Relaxed structures from a DFT study of interstitial O at the threading edge (a-type) dislocation in AlN (P63mc)

They can include metastable forms and reference structures, such as a clean host or a free molecule. Learned potentials proposed many of the starting structures, and made any amorphous part.

The defect in the perfect supercell (Al336N336O, charge +2, net moment 1.8 μB), relaxed in r2SCAN:
673
Lattice="17.088 -18.8346 0 20.1949 18.8346 0 0 0 9.9566" pbc="T T T"
O 17.581 -17.326 1.42
N 18.628 -14.352 1.899
N 21.75 -14.351 1.88
N 15.481 -14.278 1.897
N 10.862 -11.653 1.887
N 17.086 -11.653 1.896
N 20.203 -11.656 1.884
N 23.305 -11.66 1.882
N 13.955 -11.631 1.888
N 9.317 -8.968 1.883
N 12.419 -8.958 1.885
N 15.533 -8.965 1.888
N 18.644 -8.968 1.887
N 21.751 -8.969 1.884
N 24.857 -8.97 1.882
N 7.77 -6.282 1.879
N 10.874 -6.276 1.881
N 13.982 -6.276 1.884
N 17.09 -6.277 1.885
N 20.197 -6.279 1.884
N 23.303 -6.279 1.883
N 26.409 -6.28 1.883
N 29.516 -6.28 1.883
N 6.223 -3.597 1.874
N 9.327 -3.589 1.878
N 12.432 -3.587 1.881
N 15.538 -3.587 1.883
N 18.644 -3.588 1.883
N 21.749 -3.588 1.884
N 24.855 -3.589 1.884
N 27.961 -3.59 1.885
N 31.067 -3.591 1.886
N 1.605 -0.966 1.865
N 4.683 -0.909 1.869
N 7.781 -0.899 1.874
N 10.883 -0.897 1.878
N 13.987 -0.896 1.881
N 17.091 -0.897 1.882
N 20.196 -0.897 1.883
N 23.3 -0.898 1.884
N 26.405 -0.898 1.885
N 29.509 -0.898 1.888
N 32.614 -0.899 1.896
N 35.723 -0.885 1.899
N 3.193 1.784 1.865
N 6.253 1.796 1.87
N 9.338 1.795 1.876
N 12.436 1.795 1.879
N 15.539 1.795 1.881
N 18.642 1.794 1.882
N 21.746 1.794 1.883
N 24.848 1.793 1.884
N 27.946 1.795 1.886
N 31.029 1.8 1.888
N 34.085 1.803 1.897
N 7.774 4.486 1.878
N 10.879 4.486 1.879
N 13.984 4.485 1.881
N 17.089 4.485 1.881
N 20.194 4.484 1.882
N 23.298 4.484 1.883
N 26.401 4.485 1.884
N 29.502 4.489 1.888
N 32.598 4.497 1.896
N 9.324 7.175 1.881
N 12.43 7.175 1.881
N 15.536 7.176 1.881
N 18.641 7.175 1.881
N 21.746 7.174 1.881
N 24.851 7.174 1.882
N 27.956 7.175 1.884
N 10.875 9.865 1.882
N 13.982 9.865 1.882
N 17.088 9.865 1.881
N 20.194 9.864 1.88
N 23.301 9.862 1.879
N 26.408 9.861 1.88
N 24.861 12.543 1.876
N 15.534 12.554 1.883
N 18.642 12.555 1.881
N 21.748 12.551 1.878
N 17.087 15.239 1.884
N 20.195 15.247 1.88
N 23.319 15.213 1.87
N 16.632 -16.778 2.248
Al 13.944 -15.227 2.489
Al 20.206 -15.25 2.469
Al 21.756 -12.554 2.473
Al 12.41 -12.542 2.482
Al 15.5 -12.49 2.486
Al 18.655 -12.527 2.478
Al 10.869 -9.859 2.474
Al 17.089 -9.851 2.48
Al 20.2 -9.858 2.475
Al 23.305 -9.865 2.472
Al 26.411 -9.866 2.471
Al 13.97 -9.842 2.478
Al 9.323 -7.175 2.47
Al 12.426 -7.167 2.473
Al 15.536 -7.169 2.474
Al 18.644 -7.172 2.474
Al 21.751 -7.174 2.473
Al 24.856 -7.176 2.472
Al 27.962 -7.177 2.472
Al 4.678 -4.506 2.465
Al 7.777 -4.49 2.466
Al 10.879 -4.484 2.469
Al 13.985 -4.483 2.471
Al 17.091 -4.483 2.472
Al 20.197 -4.485 2.473
Al 23.302 -4.486 2.472
Al 26.407 -4.487 2.473
Al 29.512 -4.488 2.474
Al 3.158 -1.852 2.459
Al 6.239 -1.807 2.462
Al 9.334 -1.797 2.466
Al 12.435 -1.794 2.469
Al 15.539 -1.794 2.471
Al 18.643 -1.794 2.471
Al 21.748 -1.795 2.472
Al 24.852 -1.796 2.473
Al 27.955 -1.798 2.475
Al 31.055 -1.802 2.48
Al 34.156 -1.821 2.477
Al 1.795 0.757 2.475
Al 4.737 0.883 2.459
Al 7.797 0.893 2.465
Al 10.887 0.896 2.468
Al 13.987 0.897 2.469
Al 17.091 0.897 2.47
Al 20.195 0.896 2.471
Al 23.298 0.895 2.472
Al 26.397 0.895 2.474
Al 29.486 0.894 2.479
Al 32.546 0.893 2.486
Al 6.226 3.589 2.465
Al 9.329 3.588 2.467
Al 12.432 3.588 2.469
Al 15.537 3.588 2.47
Al 18.642 3.588 2.47
Al 21.746 3.587 2.471
Al 24.849 3.587 2.472
Al 27.95 3.588 2.475
Al 31.046 3.594 2.482
Al 7.773 6.279 2.47
Al 10.878 6.279 2.469
Al 13.983 6.279 2.47
Al 17.089 6.279 2.47
Al 20.194 6.278 2.47
Al 23.299 6.278 2.47
Al 26.403 6.278 2.472
Al 29.506 6.282 2.476
Al 12.429 8.968 2.47
Al 15.535 8.969 2.47
Al 18.641 8.968 2.47
Al 21.747 8.967 2.469
Al 24.854 8.967 2.469
Al 27.96 8.968 2.471
Al 13.98 11.657 2.472
Al 17.088 11.657 2.471
Al 20.195 11.655 2.469
Al 23.304 11.654 2.467
Al 26.414 11.652 2.468
Al 15.529 14.342 2.474
Al 18.642 14.343 2.473
Al 21.753 14.34 2.465
Al 20.202 17.033 2.469
Al 17.035 -14.988 2.605
Al 35.478 0.813 2.605
N 1.541 0.904 4.326
N 13.971 -15.242 4.389
N 20.194 -15.241 4.365
N 12.422 -12.551 4.382
N 21.749 -12.556 4.373
N 15.524 -12.54 4.386
N 18.643 -12.549 4.377
N 10.873 -9.863 4.375
N 13.978 -9.856 4.378
N 17.088 -9.861 4.379
N 20.196 -9.864 4.375
N 23.303 -9.867 4.372
N 26.409 -9.867 4.371
N 9.324 -7.175 4.37
N 12.429 -7.171 4.373
N 15.536 -7.172 4.374
N 18.643 -7.174 4.374
N 21.749 -7.175 4.373
N 24.855 -7.177 4.372
N 27.962 -7.176 4.372
N 4.669 -4.491 4.364
N 7.774 -4.488 4.366
N 10.879 -4.484 4.369
N 13.985 -4.483 4.371
N 17.091 -4.484 4.373
N 20.196 -4.485 4.373
N 23.302 -4.486 4.373
N 26.407 -4.486 4.373
N 29.513 -4.486 4.374
N 3.119 -1.801 4.356
N 6.225 -1.799 4.362
N 9.329 -1.796 4.366
N 12.434 -1.794 4.369
N 15.538 -1.794 4.371
N 18.643 -1.794 4.372
N 21.748 -1.795 4.373
N 24.853 -1.796 4.373
N 27.957 -1.796 4.375
N 31.063 -1.796 4.379
N 34.169 -1.799 4.376
N 4.673 0.891 4.356
N 7.778 0.894 4.364
N 10.882 0.896 4.367
N 13.986 0.897 4.37
N 17.09 0.896 4.371
N 20.194 0.896 4.372
N 23.298 0.895 4.373
N 26.401 0.895 4.374
N 29.502 0.895 4.378
N 32.601 0.896 4.386
N 6.217 3.586 4.365
N 9.325 3.587 4.367
N 12.431 3.587 4.369
N 15.536 3.587 4.37
N 18.641 3.587 4.371
N 21.746 3.587 4.372
N 24.851 3.586 4.373
N 27.955 3.587 4.375
N 31.059 3.588 4.382
N 7.769 6.277 4.37
N 10.876 6.278 4.37
N 13.982 6.278 4.37
N 17.088 6.278 4.37
N 20.194 6.278 4.371
N 23.3 6.278 4.371
N 26.406 6.278 4.373
N 29.511 6.279 4.376
N 12.428 8.968 4.371
N 15.535 8.969 4.371
N 18.641 8.969 4.37
N 21.748 8.968 4.369
N 24.855 8.968 4.37
N 27.962 8.968 4.372
N 13.98 11.659 4.372
N 17.088 11.659 4.371
N 20.195 11.659 4.369
N 23.303 11.658 4.367
N 26.413 11.656 4.368
N 15.532 14.348 4.374
N 18.64 14.35 4.372
N 21.751 14.349 4.365
N 20.189 17.039 4.365
N 17.077 -15.197 4.462
N 35.68 0.881 4.462
Al 1.556 -0.924 4.939
Al 4.676 -0.906 4.95
Al 3.132 1.805 4.939
Al 17.069 -17.03 4.962
Al 15.494 -14.316 5.009
Al 18.668 -14.325 4.994
Al 21.76 -14.347 4.958
Al 10.865 -11.653 4.967
Al 20.202 -11.651 4.967
Al 23.307 -11.658 4.961
Al 13.967 -11.642 4.975
Al 17.087 -11.648 4.973
Al 9.319 -8.967 4.961
Al 12.423 -8.961 4.965
Al 15.534 -8.962 4.967
Al 18.644 -8.964 4.966
Al 21.752 -8.967 4.963
Al 24.857 -8.97 4.961
Al 7.771 -6.281 4.957
Al 10.875 -6.276 4.96
Al 13.983 -6.275 4.962
Al 17.09 -6.276 4.963
Al 20.197 -6.278 4.962
Al 23.303 -6.279 4.962
Al 26.409 -6.28 4.961
Al 29.515 -6.281 4.962
Al 6.223 -3.594 4.954
Al 9.327 -3.589 4.957
Al 12.432 -3.587 4.959
Al 15.538 -3.587 4.96
Al 18.644 -3.588 4.961
Al 21.749 -3.589 4.961
Al 24.854 -3.589 4.962
Al 27.959 -3.59 4.963
Al 31.065 -3.592 4.965
Al 7.779 -0.9 4.954
Al 10.882 -0.898 4.957
Al 13.986 -0.897 4.959
Al 17.091 -0.897 4.96
Al 20.196 -0.898 4.961
Al 23.3 -0.898 4.962
Al 26.404 -0.899 4.963
Al 29.507 -0.9 4.967
Al 32.611 -0.902 4.973
Al 35.719 -0.933 4.994
Al 6.232 1.793 4.954
Al 9.332 1.794 4.956
Al 12.434 1.794 4.958
Al 15.538 1.794 4.959
Al 18.642 1.794 4.96
Al 21.747 1.793 4.961
Al 24.85 1.793 4.962
Al 27.95 1.794 4.966
Al 31.045 1.796 4.975
Al 34.125 1.811 5.009
Al 7.774 4.485 4.957
Al 10.879 4.485 4.957
Al 13.984 4.485 4.958
Al 17.089 4.485 4.959
Al 20.194 4.485 4.96
Al 23.299 4.484 4.961
Al 26.402 4.485 4.963
Al 29.504 4.488 4.967
Al 32.602 4.495 4.974
Al 9.324 7.175 4.959
Al 12.429 7.175 4.959
Al 15.535 7.175 4.959
Al 18.641 7.175 4.959
Al 21.747 7.175 4.959
Al 24.853 7.175 4.96
Al 27.957 7.176 4.963
Al 10.875 9.864 4.96
Al 13.981 9.864 4.96
Al 17.088 9.865 4.96
Al 20.195 9.864 4.958
Al 23.302 9.864 4.958
Al 26.409 9.863 4.959
Al 24.86 12.549 4.956
Al 15.533 12.552 4.962
Al 18.642 12.552 4.96
Al 21.75 12.551 4.956
Al 17.083 15.236 4.967
Al 20.197 15.236 4.958
Al 23.311 15.233 4.954
N 1.563 -0.921 6.824
N 4.671 -0.902 6.847
N 3.133 1.797 6.824
N 17.098 -17.047 6.887
N 21.753 -14.352 6.859
N 15.515 -14.338 6.892
N 18.656 -14.342 6.88
N 10.869 -11.657 6.866
N 13.975 -11.653 6.873
N 17.089 -11.66 6.873
N 20.197 -11.659 6.867
N 23.304 -11.661 6.86
N 9.319 -8.969 6.861
N 12.425 -8.966 6.864
N 15.535 -8.968 6.866
N 18.643 -8.969 6.865
N 21.75 -8.969 6.862
N 24.856 -8.97 6.861
N 7.769 -6.281 6.857
N 10.875 -6.278 6.86
N 13.983 -6.278 6.862
N 17.09 -6.278 6.863
N 20.196 -6.279 6.863
N 23.303 -6.279 6.862
N 26.409 -6.28 6.862
N 29.516 -6.279 6.862
N 6.22 -3.592 6.853
N 9.325 -3.589 6.856
N 12.432 -3.588 6.859
N 15.538 -3.587 6.861
N 18.643 -3.588 6.862
N 21.749 -3.589 6.862
N 24.855 -3.589 6.862
N 27.961 -3.589 6.863
N 31.068 -3.589 6.865
N 7.776 -0.899 6.853
N 10.881 -0.897 6.857
N 13.986 -0.897 6.859
N 17.091 -0.897 6.861
N 20.196 -0.897 6.861
N 23.301 -0.898 6.862
N 26.406 -0.898 6.863
N 29.512 -0.898 6.867
N 32.622 -0.898 6.873
N 35.728 -0.914 6.88
N 6.229 1.794 6.851
N 9.331 1.794 6.855
N 12.434 1.795 6.858
N 15.538 1.794 6.86
N 18.642 1.794 6.861
N 21.747 1.793 6.861
N 24.851 1.793 6.863
N 27.955 1.794 6.865
N 31.058 1.795 6.873
N 34.154 1.804 6.892
N 7.772 4.484 6.856
N 10.878 4.485 6.858
N 13.984 4.485 6.859
N 17.089 4.485 6.86
N 20.194 4.484 6.86
N 23.299 4.484 6.861
N 26.404 4.484 6.863
N 29.509 4.485 6.867
N 32.614 4.488 6.874
N 9.323 7.175 6.859
N 12.429 7.175 6.859
N 15.536 7.176 6.86
N 18.641 7.175 6.859
N 21.747 7.174 6.859
N 24.853 7.174 6.86
N 27.958 7.174 6.862
N 10.875 9.865 6.86
N 13.982 9.865 6.86
N 17.088 9.866 6.86
N 20.195 9.865 6.858
N 23.301 9.864 6.858
N 26.408 9.863 6.859
N 24.858 12.55 6.855
N 15.534 12.555 6.862
N 18.642 12.556 6.86
N 21.749 12.553 6.856
N 17.087 15.245 6.866
N 20.198 15.244 6.859
N 23.309 15.235 6.851
Al 17.086 -15.215 7.426
Al 26.411 -9.866 7.449
Al 9.323 -7.175 7.448
Al 27.962 -7.176 7.45
Al 4.671 -4.495 7.442
Al 7.775 -4.488 7.445
Al 10.879 -4.484 7.447
Al 13.984 -4.484 7.449
Al 3.126 -1.811 7.432
Al 6.228 -1.801 7.44
Al 9.33 -1.796 7.444
Al 12.433 -1.794 7.447
Al 15.538 -1.794 7.449
Al 18.643 -1.794 7.45
Al 1.609 0.865 7.375
Al 4.686 0.889 7.432
Al 7.783 0.894 7.442
Al 10.883 0.896 7.445
Al 13.986 0.897 7.447
Al 17.09 0.897 7.449
Al 20.195 0.896 7.449
Al 35.7 0.882 7.426
Al 6.224 3.587 7.445
Al 9.328 3.587 7.446
Al 12.432 3.588 7.447
Al 15.537 3.588 7.448
Al 18.642 3.588 7.449
Al 21.747 3.587 7.449
Al 7.772 6.278 7.448
Al 10.877 6.278 7.447
Al 13.983 6.279 7.448
Al 17.089 6.279 7.448
Al 20.194 6.278 7.448
Al 23.3 6.278 7.449
Al 12.429 8.968 7.449
Al 15.535 8.969 7.448
Al 18.642 8.968 7.448
Al 21.748 8.968 7.447
Al 24.855 8.967 7.448
Al 27.961 8.968 7.45
Al 13.981 11.658 7.45
Al 17.088 11.658 7.449
Al 20.196 11.657 7.447
Al 23.304 11.655 7.445
Al 26.412 11.655 7.446
Al 21.753 14.342 7.444
Al 13.962 -15.237 7.482
Al 20.209 -15.248 7.451
Al 21.754 -12.555 7.451
Al 12.419 -12.549 7.46
Al 15.527 -12.537 7.47
Al 18.647 -12.544 7.468
Al 10.871 -9.862 7.453
Al 13.977 -9.856 7.457
Al 17.089 -9.86 7.457
Al 20.198 -9.861 7.454
Al 23.304 -9.866 7.45
Al 12.428 -7.171 7.451
Al 15.536 -7.172 7.453
Al 18.643 -7.173 7.453
Al 21.75 -7.175 7.451
Al 24.856 -7.176 7.45
Al 17.09 -4.484 7.451
Al 20.196 -4.485 7.451
Al 23.302 -4.486 7.451
Al 26.408 -4.487 7.451
Al 29.513 -4.487 7.452
Al 21.748 -1.795 7.45
Al 24.853 -1.796 7.451
Al 27.958 -1.797 7.453
Al 31.062 -1.798 7.457
Al 34.166 -1.805 7.467
Al 23.299 0.896 7.451
Al 26.402 0.895 7.452
Al 29.503 0.894 7.457
Al 32.6 0.893 7.47
Al 24.851 3.587 7.451
Al 27.954 3.588 7.454
Al 31.056 3.59 7.461
Al 26.405 6.278 7.451
Al 29.51 6.28 7.454
Al 15.531 14.345 7.453
Al 18.642 14.345 7.45
Al 20.202 17.03 7.451
N 1.644 0.844 9.246
N 17.084 -15.249 9.341
N 26.41 -9.867 9.349
N 9.325 -7.176 9.348
N 4.673 -4.496 9.34
N 7.776 -4.489 9.344
N 10.88 -4.485 9.347
N 13.985 -4.484 9.35
N 3.132 -1.816 9.331
N 6.231 -1.803 9.339
N 9.332 -1.797 9.344
N 12.435 -1.795 9.347
N 15.539 -1.794 9.349
N 4.693 0.887 9.331
N 7.785 0.893 9.34
N 10.884 0.896 9.345
N 13.987 0.896 9.348
N 17.09 0.896 9.349
N 35.728 0.9 9.34
N 6.219 3.586 9.345
N 9.326 3.587 9.346
N 12.431 3.588 9.347
N 15.537 3.588 9.349
N 18.642 3.587 9.349
N 7.769 6.278 9.348
N 10.876 6.278 9.348
N 13.982 6.278 9.348
N 17.088 6.278 9.349
N 20.194 6.278 9.349
N 23.3 6.277 9.349
N 12.428 8.969 9.349
N 15.535 8.969 9.349
N 18.641 8.969 9.348
N 21.748 8.968 9.348
N 24.855 8.967 9.348
N 27.963 8.967 9.35
N 17.088 11.66 9.349
N 20.195 11.659 9.347
N 23.304 11.657 9.345
N 26.414 11.654 9.345
N 21.752 14.347 9.345
N 18.644 14.351 9.35
N 20.196 -15.257 9.355
N 13.975 -15.244 9.379
N 12.423 -12.554 9.359
N 15.532 -12.55 9.365
N 18.64 -12.562 9.368
N 21.749 -12.56 9.35
N 10.874 -9.864 9.353
N 13.98 -9.86 9.355
N 17.089 -9.865 9.357
N 20.195 -9.867 9.353
N 23.302 -9.868 9.35
N 12.43 -7.172 9.35
N 15.537 -7.174 9.353
N 18.643 -7.175 9.352
N 21.749 -7.176 9.351
N 24.855 -7.177 9.351
N 27.962 -7.176 9.35
N 17.091 -4.485 9.351
N 20.196 -4.486 9.351
N 23.302 -4.486 9.351
N 26.408 -4.486 9.351
N 29.514 -4.486 9.352
N 18.643 -1.795 9.35
N 21.748 -1.795 9.351
N 24.853 -1.796 9.352
N 27.959 -1.796 9.353
N 31.066 -1.795 9.357
N 34.178 -1.79 9.367
N 20.195 0.896 9.35
N 23.299 0.895 9.351
N 26.403 0.895 9.352
N 29.507 0.895 9.355
N 32.614 0.895 9.365
N 21.747 3.587 9.35
N 24.851 3.586 9.351
N 27.957 3.587 9.354
N 31.063 3.588 9.36
N 26.406 6.277 9.351
N 29.512 6.278 9.354
N 13.981 11.659 9.35
N 15.534 14.351 9.353
N 20.203 17.045 9.355
Al 17.159 -17.082 9.603
Al 18.641 -14.357 9.944
Al 21.758 -14.351 9.937
Al 15.525 -14.341 9.949
Al 10.866 -11.655 9.944
Al 17.087 -11.652 9.95
Al 20.201 -11.658 9.941
Al 23.306 -11.66 9.938
Al 13.971 -11.648 9.946
Al 9.319 -8.968 9.939
Al 12.424 -8.963 9.941
Al 15.534 -8.964 9.944
Al 18.644 -8.966 9.943
Al 21.751 -8.969 9.94
Al 24.857 -8.97 9.939
Al 7.771 -6.282 9.935
Al 10.876 -6.277 9.938
Al 13.983 -6.276 9.94
Al 17.09 -6.277 9.941
Al 20.197 -6.278 9.94
Al 23.303 -6.28 9.94
Al 26.409 -6.28 9.939
Al 29.515 -6.28 9.94
Al 6.225 -3.597 9.93
Al 9.328 -3.59 9.934
Al 12.433 -3.588 9.937
Al 15.538 -3.587 9.938
Al 18.644 -3.588 9.939
Al 21.749 -3.589 9.94
Al 24.855 -3.59 9.94
Al 27.96 -3.59 9.941
Al 31.066 -3.591 9.942
Al 1.587 -0.928 9.909
Al 4.684 -0.91 9.921
Al 7.782 -0.901 9.93
Al 10.883 -0.898 9.934
Al 13.987 -0.897 9.937
Al 17.091 -0.897 9.938
Al 20.196 -0.898 9.939
Al 23.301 -0.898 9.94
Al 26.405 -0.899 9.941
Al 29.509 -0.899 9.944
Al 32.614 -0.9 9.95
Al 35.734 -0.894 9.944
Al 3.151 1.78 9.909
Al 6.241 1.792 9.927
Al 9.335 1.794 9.933
Al 12.435 1.794 9.936
Al 15.538 1.794 9.937
Al 18.643 1.794 9.938
Al 21.747 1.793 9.939
Al 24.85 1.793 9.94
Al 27.952 1.794 9.943
Al 31.052 1.796 9.946
Al 34.162 1.796 9.949
Al 7.775 4.485 9.935
Al 10.879 4.485 9.936
Al 13.984 4.485 9.937
Al 17.089 4.485 9.937
Al 20.194 4.485 9.938
Al 23.299 4.484 9.939
Al 26.403 4.485 9.941
Al 29.505 4.487 9.945
Al 9.324 7.175 9.937
Al 12.429 7.175 9.937
Al 15.536 7.176 9.937
Al 18.641 7.175 9.937
Al 21.747 7.175 9.937
Al 24.853 7.174 9.938
Al 27.958 7.175 9.94
Al 10.875 9.865 9.938
Al 13.982 9.865 9.938
Al 17.088 9.865 9.938
Al 20.195 9.864 9.936
Al 23.302 9.863 9.936
Al 26.41 9.862 9.937
Al 21.75 12.55 9.935
Al 24.862 12.546 9.933
Al 15.534 12.554 9.939
Al 18.642 12.553 9.937
Al 17.088 15.241 9.941
Al 20.199 15.239 9.937
Al 23.317 15.225 9.926
Al 32.606 4.492 9.954
